Within RPBE on r2SCAN+rVV10 geometries, wurtzite AlN(0001) sandwiched between short-circuited Ru(0001) electrodes (8 cation planes thick, hcp Ru strained to fit the film, abrupt single-domain model) (remark: not checked against measurements; sensitive to the k-mesh) is found to have an out-of-plane electric field in the film (negative if it opposes the polarization) of 1.0 MV/cm. a ferroelectric o-phase (Pca21) ZrO2 (111) layer between two grounded Ru (0001) contacts (6-cation-plane film, Ru (hcp) strained to match, abrupt contacts, single-domain state, P vs. cubic fluorite) was studied in PBEsol on r2SCAN+rVV10 geometries (remark: not checked against measurements), where its out-of-plane electric field in the film (negative if it opposes the polarization) equals 1.3 MV/cm. a ferroelectric o-phase (Pca21) Hf0.5Zr0.5O2 (111) layer between two grounded Ru (0001) contacts (6 cation planes thick, ordered alloy, hcp Ru strained to fit the film, abrupt single-domain model, polarization counted from cubic fluorite, with W in place of all the outermost cations and 1 O added for each outermost cation at its top interface, polarized away from the top interface) was studied in TASK on r2SCAN+rVV10 geometries (remark: not checked against measurements; the film became distorted at an interface), where its out-of-plane electric field in the film (negative if it opposes the polarization) equals 1.1 MV/cm. a shorted capacitor of wurtzite GaN (0001) between NiAl(110) electrodes (8 cation planes thick, CsCl-type NiAl strained to fit the film, abrupt single-domain model) was studied in RPBE on r2SCAN+rVV10 geometries (remark: not checked against measurements; a band edge is near the Fermi level in r2SCAN+rVV10, so carriers may spill into the film), where its out-of-plane electric field in the film (negative if it opposes the polarization) equals 4.3 MV/cm.